- NaErS$_2$ (0001) with a Ta$_2$Te$_3$ (20$\bar{1}$) overlayer: r²SCAN+rVV10 (remark: this method failed a lab check: work of separation) interfacial work of separation 0.294 J/m^2
- R-3m Sb2Te3(0001) on R-3 Zn2SiO4(21-31): r²SCAN+rVV10 interfacial work of separation 0.440 J/m^2, minimum distance across the interface d$_{min}$ 2.66 Å, interface dipole potential step ΔV -1.12 eV